First-principles data

rhombohedral Ge4Sb2S7 [R-3m] by AK13 → calculated bandgap energy 0.84 eV
tetragonal Y6Ru4ZnCd [P4/mmm], -0.75% uniaxial strain along [001] by DFT-r2SCAN → near-Fermi-level density of states (DOS, window half-width ≈ 0.4 eV) 0.601 states/eV per atom, applied uniaxial stress (σ > 0 for tension) -0.521 GPa
tetragonal IrNi8 [I4/mmm] by DFT-PBEsol → enthalpy of formation 0.02 eV per atom
Bi2O2Te [I4/mmm], +4.5% shear strain between [100] and [001] by DFT-HSE06 → calculated bandgap energy 0.33 eV
HgIn2S4 [I-4] by DFT-PBEsol → lowest zone-center optical phonon frequency (negative if imaginary) 51.63 1/cm
tetragonal Hf5FeAg4 [P4/mmm] by MACE-MPA-0 (machine-learned potential) (remark: without LO-TO splitting) → highest optical phonon frequency at Γ 144 1/cm
orthorhombic Ba2VO3H [Immm], at 6 GPa by DFT-HSE06 → calculated bandgap energy 2.91 eV
tetragonal GdAgS2 [I41md] by DFT-PBEsol → density 6.371 g/cm3, average nearest-neighbour interatomic distance 2.661 Å, cell length a 5.383 Å, c 11.85 Å, mean Gd-site bond distance (CN = 6) 2.716 Å
MgHf3N4 [I4/mmm] by LAK → near-Fermi-level density of states (DOS, window half-width ≈ 0.2 eV) 0.191 states/eV per atom
trigonal RbNaRuF6 [P312] by DFT-PBEsol → elastic modulus C44 11.62 GPa, largest atomic spin magnetic moment 1.267 μ_B, Poisson's ratio (Hill) 0.322, polycrystalline longitudinal sound velocity 3.238 km/s, transverse elastic wave velocity in the polycrystal 1.660 km/s, Debye temperature from elastic constants 210.0 K
Au9In4 [P-43m], +3% biaxial strain in the (001) plane by WC → near-Fermi-level density of states (DOS, window half-width ≈ 0.4 eV) 0.268 states/eV per atom
monoclinic HgN6 [P21/c], +0.75% biaxial strain in the (100) plane by rev-vdW-DF2 → directionally averaged hole effective mass (harmonic mean) 2.446 mₑ, elastic strain energy -0.010 meV atom⁻¹, direction-averaged in-plane stress σ_ip (positive for tension) 0.168 GPa
orthorhombic Ti6W5Al [Immm] by DFT-PBEsol → near-Fermi-level density of states (DOS, window half-width ≈ 0.4 eV) 1.112 states/eV per atom
monoclinic TiPtS2Te2 [P2/m] by r2SCAN+D3(BJ) → volume per atom 23.5 Å^3/atom
orthorhombic BaCdH4F8 [F222] by DFT-r2SCAN → volume per atom 12.3 Å^3/atom
cubic YGaO3 [Pm-3m] by BEEF-vdW → directionally averaged hole effective mass (harmonic mean) 0.819 mₑ, G_H 100.5 GPa, polycrystalline Young's modulus (Hill) 254.5 GPa, elastic modulus C11 326.7 GPa, elastic modulus C12 109.2 GPa
orthorhombic BaGd2NiO5 [Immm] by PBEsol+DMFT → largest lasting magnetic moment of any d shell in the paramagnetic regime 1.834 μ_B, max. d-shell μ_inst 1.887 μ_B
rhombohedral VCoNiSi3 [R3m], +2.25% uniaxial strain along [1-100] by DFT-PBEsol → volume per atom 13.0 Å^3/atom
hexagonal Ni2Si [P63/mmc], on the lattice of Pd2Si by DFT-PBEsol → magnetization M 0.00 μB/atom
Heusler UNi2In, +3.6% biaxial strain in the (001) plane, other dimensions held by HISS → calculated bandgap energy 0.00 eV [experiment: unstrained UNi2In (MnCu2Al type, Fm-3m): band gap 0 eV (a metal, no gap)]
rhombohedral BaSrSbCl [R3m] by r2SCAN+rVV10+SOC → CBM effective mass 0.42 mₑ
tetragonal Ir3Pt2Al5 [P4/mmm], -1% biaxial strain in the (001) plane by DFT-PBEsol → near-Fermi-level density of states (DOS, window half-width ≈ 0.2 eV) 0.248 states/eV per atom, elastic strain energy 2.396 meV atom⁻¹, direction-averaged in-plane stress σ_ip (positive for tension) -2.712 GPa
triclinic C10H7I2NO3S [P-1] by PBEsol+D3(BJ) → calculated bandgap energy 2.52 eV
tetragonal LaCo2GeSb [P4/nmm] by PET-OMat-S (machine-learned potential) → enthalpy of formation -0.55 eV per atom